DFT results

| Crystal | Space group | Method | G [GPa] | Young's modulus [GPa] |
|---|---|---|---|---|
| NbNi₂Pd | I4/mmm | r2SCAN+rVV10 | 90 | 240 |
| Co16Al14SiB | Cm | DFT (r2SCAN) | 119 | 296 |
| Ti₃Zn₂N₂ | P-3m1 | DFT (r2SCAN) | 86 | 218 |
| K6FeSb5S12 | C2 | r2SCAN+rVV10 | 9 | 24 |
| KWO₃ | P6₃/mmc | r2SCAN+rVV10 | 72 | 187 |
| CsZr3Se6 | P-31m | DFT (r2SCAN) | 13 | 33 |
| Cs₄Na₂Gd₂H₃F₉ | Pm-3m | DFT (r2SCAN) | 18 | 46 |
| Nb29Se6S4 | C2/m | DFT (r2SCAN) | 37 | 96 |
| BeAu₂O₄ | I4₁/amd | r2SCAN+rVV10 | 62 | 159 |
| Na₂LaNdTe₄ | Cm | DFT (r2SCAN) | 19 | 48 |
| CuInMo₃I₈ | P-1 | r2SCAN+rVV10 | 7 | 19 |
| Pt₃In₅ | I4/mmm | DFT (r2SCAN) | 32 | 87 |
| KTeF₅ | P4/nmm | DFT (r2SCAN) | 8 | 20 |
| HoOCl | P4/nmm | r2SCAN+rVV10 | 44 | 114 |
| MgGa₂Te₄ | R-3m | r2SCAN+rVV10 | 17 | 42 |
| Sr2AlNbO6 | Fm-3m | DFT (r2SCAN) | 117 | 290 |
| Co₂Ge₃TaO₁₂ | Cmm2 | r2SCAN+U | 127 | 322 |
| Al₃C₄ | P6₃/mmc | DFT (r2SCAN) | 93 | 232 |
| Cu₃HfTa₃O₁₂ | R-3 | DFT (r2SCAN) | 70 | 181 |
| Sc₃Sb₅O₁₂ | I-43m | DFT (r2SCAN) | 45 | 114 |
| Sr₃PBr₃ | I4₁32 | r2SCAN+rVV10 | 15 | 36 |
| MgCdZnAs₂ | P4₂/nmc | DFT (r2SCAN) | 26 | 66 |
| orthorhombic YMnO₃ | - | r2SCAN+U | 78 | 204 |
| RbInAs | P21/c | r2SCAN+rVV10 | 11 | 28 |